[DFT-r2SCAN] S2 Se1 Sn5 Te2 (#107): median optical transition energy E_med = 1.482 eV